Q: What does r2SCAN meta-GGA give for Sc3Pd2CuIn3 in P-62m?
A: The N_3d(E_F) of Sc in states/(eV·Sc atom) is 0.78, the N_4d(E_F) of Pd in states/(eV·Pd atom) is 0.11, the N_3d(E_F) of Cu in states/(eV·Cu atom) is 0.052, the N_5s(E_F) of In in states/(eV·In atom) is 0.024 and the N_5p(E_F) of In in states/(eV·In atom) is 0.34.

Task: estimate the HSE06 hybrid DFT result for MgFe₂F₆ in Pnnm.
Answer: calculated minimum direct band gap 3.84 eV

Q: What does r2SCAN meta-GGA give for Sc₂MnSi in Amm2?
A: The C_abs/V of a small sphere in water (400–700 nm) is 18 μm²/μm³ and the C_abs/V of a small sphere in water (700–1350 nm) is 5.1 μm²/μm³.

Q: What does r2SCAN meta-GGA give for Fe2Ru2Ir5 in C2/m?
A: The principal EFG component V_zz at the Fe site is -0.90 ×10²¹ V/m², the asymmetry parameter of the electric field gradient at Fe is 0.19, the principal EFG component V_zz at the Ru site is 0.65 ×10²¹ V/m², the asymmetry parameter of the electric field gradient at Ru is 0.51, the unsigned quadrupole coupling constant (QCC) of Ru is 7.20 MHz and the highest nuclear quadrupole resonance frequency of ruthenium is 2.06 MHz.

Q: What does r2SCAN meta-GGA give for YMg₆Cu₆ in Immm?
A: The N_4d(E_F) of Y in states/(eV·Y atom) is 1.47 and the N_3d(E_F) of Cu in states/(eV·Cu atom) is 0.087.

Q: What does r2SCAN meta-GGA give for SiO2 in Cmcm?
A: The electron m* (∥ c) is 0.59 m_e, the m_e*[010] is 0.66 m_e and the electron effective mass along the a axis is 0.68 m_e.
In the lab, SiO2 (amorphous) shows an electron mass of 0.5 m_e (film, tunnelling effective mass, thermally grown thin oxide, Fowler-Nordheim tunnelling).

Task: estimate the r2SCAN meta-GGA result for Zr₄VNi₄P₄ in I4/m.
Answer: stiffness matrix element C16 3.5 GPa

Task: estimate the r2SCAN meta-GGA result for YAg₅Zn₇ in Imm2.
Answer: hyperbolic window width 0.00 eV and avg. Im ε_inter for λ from 800 to 2500 nm 62

Task: estimate the r2SCAN+rVV10 result for In₃AsSe₆ in P1̄.
Answer: principal EFG component V_zz at the As site -13.3 ×10²¹ V/m², asymmetry parameter of the electric field gradient at As 0.47, unsigned quadrupole coupling constant (QCC) of As 99.8 MHz and highest nuclear quadrupole resonance frequency of arsenic 51.7 MHz

Q: What does r2SCAN meta-GGA give for YIr₄Ga₆ in P6̄m2?
A: The C_abs/V of a small sphere in water (400–700 nm) is 16 μm²/μm³ and the C_abs/V of a small sphere in water (700–1350 nm) is 5.0 μm²/μm³.

Task: estimate the r2SCAN+rVV10 result for CH₈BN in Pnma.
Answer: principal EFG component V_zz at the N site -3.55 ×10²¹ V/m², asymmetry parameter of the electric field gradient at N 0.72, unsigned quadrupole coupling constant (QCC) of N 1.76 MHz and highest nuclear quadrupole resonance frequency of nitrogen 1.63 MHz

Task: estimate the r2SCAN meta-GGA result for Mg₅Pd₆Zn in Immm.
Answer: heat of formation -0.7 eV per atom